Na₂RbH₃ (#71), ε_[001] = -0.75%, uniaxial by HSE06 => computed Eg (direct) 4.178 eV, E(ε) − E(0) 0.103 meV atom⁻¹, stress along the uniaxial loading direction (positive for tension) -0.239 GPa
Al₃InSb₂As₂ (#160), lattice parameters set to InGa₃Sb₂As₂ values by PET-OMAD-S (machine-learned potential) => min. optical phonon freq. at Γ (imag. as negative) 35.46 cm^-1